Q: What does PET-MAD-S 1.6 (machine-learned potential) give for Ru2RhPt (P4mm)?
A: The enthalpy of formation is 0.01 eV per atom.

Q: What does mBEEF give for the point defect Pd_i (q = 0) in LaY3Pd12 (P4/mmm) (32-atom cell, μi = μi(pure element)) (remark: doubtful: it includes the strain energy of another functional's geometry)?
A: The E_form is 1.14 eV.

Q: What does r2SCAN+D3(BJ)-ATM give for the point defect Cd_Al (next to 4 As) in Ga2Al4As5Sb (R3) (1 of 16 replaced)?
A: The theoretical max. energy gap near EF is 1.178 eV and the theoretical occupied-unoccupied gap is 0.000 eV.

Q: What does GGA-PBEsol give for Na2CaBr4 (C2/m)?
A: The isotropic shear modulus μ (Hill approximation) is 6.70 GPa, the Hill Young's modulus EH is 17.84 GPa, the ω_max(Γ) of the simulation cell is 227.2 cm⁻¹ and the Poisson's ratio (Voigt–Reuss–Hill average) is 0.330.